DFT results

PBEsol+D3(BJ) predicts that Mg2CdSe3 [Cmc21] (remark: doubtful: it includes the strain energy of another functional's geometry) has a mixing energy relative to CdSe and MgSe in the P63mc structure of 2.456 meV atom⁻¹.

DFT-HSE06 predicts that ordered Mg₀.₇₅Cd₀.₂₅Se [Cm] (remark: doubtful: it includes the strain energy of another functional's geometry) has a mixing energy relative to CdSe and MgSe in the P63mc structure of 2.230 meV atom⁻¹.